Calculated properties

- interstitial F at the (101) twin boundary in NiSi with the MnP structure, Γ = 1/1.01 atoms/nm²: r2SCAN meta-GGA (remark: not checked against measurements; the fracture surfaces are metastable) change in Griffith work of interfacial separation per solute atom (Rice-Wang, negative if embrittling), solute kept at the site where cleavage finds it -2.58 eV, change in work of separation per area, solute retained at the site exposed by cleavage -0.41 J/m², bulk-to-free-surface segregation energy of an interstitial solute in NiSi, solute left as cleaved (negative ⇒ segregation favoured) -4.57 eV